Simulation summary

Crystal	Symmetry	System	experiment	Functional	Remark	Result
Pd4Pt2Si3	Amm2	-	-	SevenNet-l3i5 (machine-learned potential)	-	mean atomic volume 14.6 Å3/atom
ordered TaAs0.75P0.25	C2	-	-	PET-MAD-S 1.6 (machine-learned potential)	-	heat of formation -0.72 eV per atom
H2FeO2	P-3m1	free-standing 2D crystal, 3 layers	-	r²SCAN+rVV10	-	cleavage energy 0.72 J m⁻²
zinc-blende indium(III) antimonide	F-43m	(110) surface plane, 14.1 Å film	electron affinity = 4.59 eV (single crystal, (110) face, photoelectric threshold minus gap)	PBE	-	electron affinity χ 4.11 eV
L12 HfAl3	Pm-3m	(111) surface, 7.0 Å film	-	r2SCAN	-	density of states within about 0.2 eV of the Fermi energy 0.426 states/eV per atom
4H-tin(IV) sulfide	-	free-standing 2D crystal, 1 layer	-	SevenNet-l3i5+D3(BJ) (machine-learned potential)	-	cleavage energy 0.33 J m⁻²
Ru3Os	Imm2	-	-	r2SCAN	-	density of states within about 0.4 eV of the Fermi energy 0.759 states/eV per atom
Hf2Ti2C3N	R3m	neutral C-on-N antisite defect (C_{N}), 32-atom cell, from the pure elements	-	PET-OMat-S (machine-learned potential)	-	formation enthalpy 1.89 eV
TiSn3Si4S16	I-4m2	-	-	PBE0	-	computed Eg 2.28 eV
cinnabar mercuric telluride	-	(10-10) surface plane, 6.5 Å film	HgTe (F-43m): ionisation energy = 5.5 eV (photoelectric threshold)	PBEsol	-	ionisation energy 4.84 eV
Sr2MgH6	P-3m1	(10-10) surface plane, 4.7 Å film	-	PBE0@PBE	-	electron affinity χ 0.82 eV
Y4HfZr3O14	R-3m	-	-	PW91	doubtful: it includes the strain energy of another functional's geometry	mixing energy relative to Y2Hf2O7 and Y2Zr2O7 in the Fd-3m structure 0.166 meV atom⁻¹